Computed values

crystal, system, method, remark, polar displacement parallel to a averaged over tantalum sites [angstrom], average b-axis polar displacement of tantalum atoms [angstrom], average polar displacement of Ta along c [angstrom]
"KTaO3 (perovskite, 8 f.u. cell, 6 Nb in place of Ta)", "monoclinic Cm, one special quasirandom structure, stress-free, pseudocubic axes a ≤ b ≤ c", r2SCAN+rVV10, not checked against measurements; one mode may be slightly unstable; includes local shifts around the defects, 0.065, 0.065, 0.050